DFT results

Crystal; Symmetry; Case; Method; Remark; Energy difference ΔE with respect to the Pnma phase [meV per atom]
CaH2; P42/mnm; -; revPBE; doubtful: it includes the strain energy of another functional's geometry; 81.40
PbF2; Fm-3m; started as fluorite; DFT (r2SCAN); doubtful: it includes the strain energy of another functional's geometry; -2.24
CaF2; Pmc21; -; PBE+D3(BJ); -; 184.9
EuH2; P42/mnm; -; MACE-MPA-0 (machine-learned potential); -; 188.6
NiGe; F-43m; -; WC; doubtful: it includes the strain energy of another functional's geometry; 662.2
rock-salt GeS; Fm-3m; -; PET-OMat-S (machine-learned potential); doubtful: it includes the strain energy of another functional's geometry; 49.66
BaCO3; R32; -; DFT (LDA); -; 84.38
zinc-blende CrP; -; -; DFT (r2SCAN); doubtful: it includes the strain energy of another functional's geometry; 84.20
cubic NaMgF3; -; -; DFT (r2SCAN); doubtful: it includes the strain energy of another functional's geometry; 46.33
PtSi; P63mc; -; DFT (r2SCAN); doubtful: it includes the strain energy of another functional's geometry; 275.9
PdGe; P63/mmc; from an initial WZ structure; PET-OMat-S (machine-learned potential); -; 313.5
SnS; F-43m; -; DFT (PBE); doubtful: it includes the strain energy of another functional's geometry; 286.4
hexagonal YAlO3; P63/mmc; -; DFT (PBEsol); -; 110.0
YGaO3; C2/m; -; DFT (LDA); doubtful: it includes the strain energy of another functional's geometry; 178.6
AgTe; Fm-3m; -; SCAN; doubtful: it includes the strain energy of another functional's geometry; 34.21
BaSi2; P4332; -; DFT (PBE); -; 13.28
rock-salt GeSe; Fm-3m; -; PET-OMat-S (machine-learned potential); doubtful: it includes the strain energy of another functional's geometry; 22.79
VO2; I4/m; -; MACE-MPA-0 (machine-learned potential); doubtful: it relaxed to a cell whose proportions differ from the given one's by over 8%; -5.29
MnAs; P63/mmc; from an initial WZ structure; DFT (r2SCAN); "not the ground state; doubtful: the reference from which the result counts may be unsound"; 137.4
HfSi; Pm-3m; -; optB88-vdW; doubtful: it includes the strain energy of another functional's geometry; 551.3
beta-MoGe2; I4/mmm; -; rSCAN; doubtful: it includes the strain energy of another functional's geometry; 45.17
BaI2; P-62m; -; PBE+D3(BJ); -; 1.67
SrSnO3; Imma; -; PBE+D3(BJ); doubtful: it includes the strain energy of another functional's geometry; 6.65
β-SnSe; Cmcm; -; r2SCAN+rVV10; -; 13.07
CsPbBr3; Amm2; -; DFT (LDA); doubtful: it includes the strain energy of another functional's geometry; 22.69
perovskite NaSbO3; -; relaxed from Pna2_1; MACE-MPA-0 (machine-learned potential); -; 0.00